Task: estimate the r²SCAN+rVV10 result for the band of the Si-O stretch of OH bonded to Hf and Si (mixed with the motion of the slab's own bonds; one mode per cell) at the reacting site after the step Hf-O-H* + ZrCl4 → Hf-O-ZrCl3* + HCl (earlier: HfCl4 binds at O-H and loses Cl as HCl, then H2O replaces the grafted group's Cl with OH, releasing HCl (three times)) on low-cristobalite SiO2(101) (single-silanol coverage: 4.9 nm⁻²) (lateral cell size 1.6 nm²) (remark: not checked against measurements; the product may have lower forms; less sure, as it couples to atoms that were held).
Answer: IIR per cell (E ⊥ surface) 9.4 km/mol

Task: estimate the PBEsol result for the band of the Si-F stretch of F bonded to Si (one mode per cell) on Si(111) with a full monolayer of F in on-top sites (lateral cell size 1.2 nm²) (remark: not checked against measurements; an idealized termination; rough, from few k-points).
Answer: absolute IR intensity A per cell (E ∥ surface, both directions summed) 0.0 km/mol

Task: estimate the HSE06-D3(BJ) result for the band of the symmetric C-H stretch of CH3 bonded to Si (3 modes per cell) at the reacting site after the step O-H* + SiMe3Cl → O-SiMe3* + HCl on hydroxylated α-Al2O3(0001), with 15.3 bridging OH per nm² (1.4 nm² cell) (remark: not checked against measurements; the product may have lower forms).
Answer: IIR per cell (E ⊥ surface) 8.5 km/mol

Q: What does r²SCAN+rVV10 give for the band of the rock of NH2 bonded to Si (the lower in wavenumber of 2 such; 2 modes per cell) at the reacting site after the step N-H* + MoF6 → N-MoF5* + HF on β-phase Si3N4 (0001) surface with areal densities of 6.0 NH2/nm² and 6.0 NH/nm² (lateral cell size 1.5 nm²) (remark: not checked against measurements; the product may have lower forms; less sure, as it couples to atoms that were held)?
A: The IIR per cell (E ⊥ surface) is 0.8 km/mol.